DFT results

[r²SCAN+rVV10] (2×1)-reconstructed Si(100) surface with each dimer atom capped by one H, Cl atom (in Cl3In; bonded to In, and to Si of the surface) of reacted InCl3 (inserted into a surface Si-Si bond), coverage 0.85 per nm² (remark: other products may be lower): r(Cl-In) = 2.73 Å, Cl–Si bond length to the surface = 2.12 Å, height relative to the topmost heavy atom of the surface before adsorption = 2.0 Å